Computed values

## monoclinic platinum tantalum niobium telluride PtTaNbTe6 (Cm, no. 8)
PET-OMat-S (machine-learned potential) results
remark: doubtful: it includes the strain energy of another functional's geometry
excess enthalpy over a mechanical mixture of C2/m PtNb2Te6 and C2/m PtTa2Te6: 0.793 meV per atom